Computed values

Formula  Symmetry  Functional  Thermal pressure at 300 K (a) [MPa/K]  Thermal pressure at 300 K (b) [MPa/K]  Thermal pressure at 300 K (c) [MPa/K]
Y2CdGe2  P4/mbm  r2SCAN meta-GGA  3.3  3.3  2.9
KZn2(BO3)Cl2  R32  r2SCAN meta-GGA  0.40  0.40  0.90
Ni3N  P6322  r2SCAN meta-GGA  6.2  6.2  6.3
Rh₂CoSn  I4/mmm, #139  r2SCAN meta-GGA  5.2  5.2  6.3
LaCrGe₃  P6₃/mmc, #194  r2SCAN meta-GGA  3.8  3.8  2.9
Sr₂Cu₃O₅  Cmmm, #65  r2SCAN meta-GGA  4.0  3.4  3.4
chalcopyrite CuGaS₂  -  r2SCAN meta-GGA  2.4  2.4  2.3
ScFe6Ga6  Immm  r2SCAN meta-GGA  4.8  4.6  4.8
ferrotapiolite (FeTa₂O₆)  -  r²SCAN+U  2.8  2.8  3.7
Ti5Si3  P63/mcm  r2SCAN meta-GGA  2.7  2.7  4.3
2H-WS2  P63/mmc  r²SCAN+rVV10  1.8  1.8  0.56
melilite-type Sr₂MnGe₂O₇  -  r²SCAN+U  2.8  2.8  3.2